Task: estimate the PBE result for Ta2WTe in P4/nmm.
Answer: net magnetic moment 0.00 μB/atom